Calculated properties

When wurtzite Al0.67Sc0.33N with Lu on 2.08% of the cation sites (stress-free, one quasi-random Al31Sc16LuN48 cell, uniform polarization reversal through the layered hexagonal structure) is calculated with HSE06 on r2SCAN+rVV10 geometries, the calculated VBM–CBM gap (at the transition state) is 2.8 eV.
We ran HSE06 on r2SCAN+rVV10 geometries on m-phase ZrO₂ (P21/c) with a tin content of 37.5% of all cations (stress-free, one quasi-random Zr20Sn12O64 cell) (remark: not checked against measurements; the monoclinic phase is strongly distorted) and found that its calculated VBM–CBM gap (counting any defect levels) is 4.9 eV.
When Ca and Nb co-doped wurtzite GaN (16.7% and 8.33% of cation sites, respectively) (stress-free, one quasi-random Ga36Ca8Nb4N48 cell) is calculated with DFT (PBEsol) (remark: the same calculation in HSE06 missed its lab check), the calculated VBM–CBM gap (counting any defect levels) is 1.3 eV.
We ran DD-PBE0 on r2SCAN+rVV10 geometries on KTaO₃ with the perovskite structure ((001) film at +3% biaxial strain, space group Amm2) (remark: not checked against measurements) and found that its calculated VBM–CBM gap is 4.4 eV.
When rutile TiO2 ((100) film strained 25% of the way to the lattice of IrO2, space group P42/mnm) is calculated with r2SCAN+rVV10 (remark: not checked against measurements; its symmetry isn't settled), the calculated VBM–CBM gap is 2.2 eV.
When the SnS monolayer (SnS structure type) (at +4% strain along the armchair axis with the other axis held, relaxed from a polar start) is calculated with HSE06 on r2SCAN+rVV10 geometries (remark: not checked against measurements), the calculated VBM–CBM gap is 2.3 eV.
We ran HSE06 hybrid DFT on wurtzite ZnO with 8.33% Li on the cation sublattice compensated by V_O on 4.17% of O sites (stress-free, one quasi-random Zn44Li4O46 cell) (remark: this method missed its lab check) and found that its calculated VBM–CBM gap (counting any defect levels) is 2.5 eV.
When tetragonal (P42/nmc) ZrO2 with Gd on 6.25% of the cation sites, Ce on 3.12% of the cation sites and compensating vacancies on 1.56% of the O sites (stress-free, one quasi-random Zr29Gd2CeO63 cell) is calculated with HSE06 on r2SCAN+rVV10 geometries (remark: not checked against measurements; 4f levels left out), the calculated VBM–CBM gap (counting any defect levels) is 4.0 eV.
We ran DFT-LDA on an AbC BcA-stacked parallel PtSe₂-on-HfSe₂ heterobilayer (sites lettered from the bottom, anions in capitals, strained to a common lattice) (remark: not checked against measurements) and found that its calculated VBM–CBM gap is 0.3 eV.
We ran HSE06 on r2SCAN+rVV10 geometries on boron-doped wurtzite AlN (16.7% of cation sites) ((0001) film at +1% biaxial strain, one quasi-random Al40B8N48 cell) (remark: this method missed its lab check) and found that its calculated VBM–CBM gap (counting any defect levels) is 5.6 eV.
When the α-PbO₂ phase of TiO₂ with 1 calcium in place of titanium and 1 oxygen vacancy per 12 formula units (lowest arrangement found, stress-free, space group P1) is calculated with HSE06 on r2SCAN+rVV10 geometries (remark: not checked against measurements; the α-PbO2-type cell is partly reconstructed; the α-PbO2-type cell's phonons weren't tested), the calculated VBM–CBM gap is 4.1 eV.
When t-BaTiO₃, 180° domain wall, (100) wall plane (at -2% biaxial strain across the polar axis) is calculated with HSE06 on r2SCAN+rVV10 geometries (remark: not checked against measurements), the calculated VBM–CBM gap (of a single domain, on the supercell's k-mesh) is 3.4 eV, the calculated VBM–CBM gap (with the walls, on the supercell's k-mesh) is 3.4 eV, the ΔE_VBM relative to a single domain is 0.00 eV and the conduction band edge relative to a single domain's is -0.01 eV.
When polar o-HfO₂ with 3.12% of the cations replaced by Ba and 1.56% of the O sites left vacant as compensation ((111) film at -1% biaxial strain, one quasi-random Hf31BaO63 cell) is calculated with DFT (PBEsol) (remark: not checked against measurements), the calculated VBM–CBM gap (counting any defect levels) is 3.9 eV.
We ran G0W0@PBEsol on r2SCAN+rVV10 geometries on the anatase polymorph of TiO₂ ((101) film at -3% biaxial strain, space group C2/m) (remark: not checked against measurements) and found that its calculated VBM–CBM gap is 4.0 eV.
We ran DFT (PBEsol) on O-deficient, Sr-doped monoclinic HfO₂ (P21/c), 3.12% of cation sites holding Sr and 1.56% of O sites empty for charge neutrality (clamped to the polar phase's (111) plane at -1% biaxial strain, in its own lowest orientation, one quasi-random Hf31SrO63 cell) (remark: not checked against measurements; the monoclinic phase is strongly distorted) and found that its calculated VBM–CBM gap (counting any defect levels) is 3.9 eV.
When perovskite LaErO₃ is calculated with DFT-LDA (remark: this method missed its lab check; 4f levels left out), the calculated VBM–CBM gap is 4.4 eV.
We ran DD-PBE0 on r2SCAN+rVV10 geometries on rs-MgO (16-f.u. supercell, 2 Mg replaced with Ca) (one quasi-random cell, stress-free, space group Fmmm) (remark: not checked against measurements) and found that its calculated VBM–CBM gap is 7.6 eV.
We ran r2SCAN+rVV10 on P21/c monoclinic Hf₀.₅Zr₀.₅O₂ with 3.12% Al and 3.12% Y cation-site substitution and 1.56% compensating O-site vacancies (stress-free, one quasi-random Hf15Zr15AlYO63 cell) (remark: not checked against measurements) and found that its calculated VBM–CBM gap (counting any defect levels) is 4.3 eV.
We ran HSE06 on r2SCAN+rVV10 geometries on polar o-ZrO₂ with 3.12% of the cations replaced by Co and 1.56% of the O sites left vacant as compensation (stress-free, one quasi-random Zr31CoO63 cell, uniform polarization reversal through the tetragonal structure) and found that its calculated VBM–CBM gap (at the transition state) is 4.5 eV.
When polar o-ZrO₂ with 3.12% of the cations replaced by Ca and 1.56% of the O sites left vacant as compensation ((111) film at -1% biaxial strain, one quasi-random Zr31CaO63 cell, uniform polarization reversal with oxygen crossing the cation planes, through Pbcm) is calculated with HSE06 on r2SCAN+rVV10 geometries, the calculated VBM–CBM gap (at the transition state) is 4.8 eV.
We ran DFT (PBEsol) on wurtzite GaN with Y on 16.7% of the cation sites ((0001) film at -2% biaxial strain, one quasi-random Ga40Y8N48 cell) (remark: the same calculation in HSE06 missed its lab check) and found that its calculated VBM–CBM gap (counting any defect levels) is 1.9 eV.
When sulfur-substituted Zn₀.₆₇Mg₀.₃₃O in the wurtzite structure at an anion-site concentration of 4.17% (stress-free, one quasi-random Zn32Mg16O46S2 cell) is calculated with r2SCAN meta-GGA (remark: the same calculation in HSE06 missed its lab check), the calculated VBM–CBM gap (counting any defect levels) is 2.0 eV.
We ran HSE06 on r2SCAN+rVV10 geometries on monoclinic (P21/c) HfO2 with Si on 9.38% of the cation sites (stress-free, one quasi-random Hf29Si3O64 cell) (remark: not checked against measurements; the monoclinic phase is strongly distorted) and found that its calculated VBM–CBM gap (counting any defect levels) is 6.0 eV.
When polar o-HfO₂ with 6.25% of the cations replaced by In and 1.56% of the O sites left vacant as compensation (stress-free, one quasi-random Hf30In2O63 cell) is calculated with DFT-LDA (remark: not checked against measurements), the calculated VBM–CBM gap (counting any defect levels) is 3.5 eV.